Computed values

KZrF5 [I-4m2, #119] by r2SCAN → E_f -3.74 eV per atom
Y(IO3)2Cl [R-3m, #166] by r²SCANh → E_f -1.22 eV per atom
LuIr4B4 [P4_2/n, #86] by r2SCAN → E_f -0.58 eV per atom
Tb2O2Te [I4/mmm, #139] by PBE → E_f -2.95 eV per atom